tetragonal NdNi2Sb2 (P4/nmm) was studied in r²SCAN, where its density equals 8.49 g/cm³, its energy above competing phases equals 0 meV/atom and its states at Fermi level equals 0.40 per eV per atom. tetragonal BeRh2Te (P4/nmm) was studied in GGA-PBE, where its density equals 7.82 g/cm³, its energy above competing phases equals 31 meV/atom, its cohesive energy equals 4.83 eV/atom and its states at Fermi level equals 0.41 per eV per atom. cubic SbTh (Fm-3m) was studied in r²SCAN, where its density equals 9.07 g/cm³, its cohesive energy equals 5.34 eV/atom and its states at Fermi level equals 0.74 per eV per atom. Within r²SCAN, cubic B6O13Zn4 (I-43m) is found to have a density of 4.26 g/cm³, an energy above competing phases of -32 meV/atom and a cohesive energy of 5.74 eV/atom. Within r2SCAN+rVV10, tetragonal NaRbS (P4/nmm) is found to have a density of 2.86 g/cm³, an energy above competing phases of -48 meV/atom and a cohesive energy of 2.98 eV/atom. SrCaSiSe2S2 (Pnma) was studied in r²SCAN, where its density equals 3.15 g/cm³ and its cohesive energy equals 4.46 eV/atom. In experiments on Pb3(PO4)2 (low-temperature monoclinic, C2/c), the density is 7.38 g/cm³ (single crystal, directly measured density). β-Pb3(PO4)2 (R-3m) was studied in r²SCAN, where its density equals 7.62 g/cm³, its energy above competing phases equals 15 meV/atom and its cohesive energy equals 4.97 eV/atom. Within r²SCAN, DyNi2BeSi (I4mm) is found to have a density of 7.55 g/cm³, an energy above competing phases of 89 meV/atom and a states at Fermi level of 0.57 per eV per atom. tetragonal CdS4SiZn (I-4) was studied in GGA-PBEsol, where its density equals 3.78 g/cm³. When AsRh (Pnma) is measured, the density is 9.72 g/cm³ (cherepanovite). orthorhombic AsRh (Pnma) was studied in r²SCAN, where its density equals 9.46 g/cm³, its energy above competing phases equals 23 meV/atom, its cohesive energy equals 4.68 eV/atom and its states at Fermi level equals 0.43 per eV per atom. Within r²SCAN, orthorhombic Li2O4U (Cmce) is found to have a density of 6.29 g/cm³, an energy above competing phases of 16 meV/atom and a cohesive energy of 5.76 eV/atom. Within r²SCAN, orthorhombic GeHfPd (Pnma) is found to have a density of 11.81 g/cm³, an energy above competing phases of -128 meV/atom, a cohesive energy of 5.64 eV/atom and a states at Fermi level of 0.05 per eV per atom.